DFT results

| Crystal | Space group | Theory | Remark | net magnetic moment μ [Bohr magnetons per atom] |
|---|---|---|---|---|
| monoclinic copper germanium selenide | C2 | PBE | - | 0.00 |
| monoclinic Mn3Fe2O8 | C2/m | PBE+U | - | 0.00 |
| LiCoFeO4 | Cm | r2SCAN | the magnetic order is undecided | 0.00 |
| MnU2O6 | C2/m | r²SCAN+U | - | 0.78 |
| tetragonal lead tin tetrafluoride | P4/mmm | r2SCAN | - | 0.00 |
| orthorhombic LiVTc2O6 | Pnnm | r²SCAN+U | - | 0.00 |
| cubic CsCr2F6 | Fd-3m | PBE | - | 0.78 |
| CuMnWTe4 | P-42c | r2SCAN | - | 0.00 |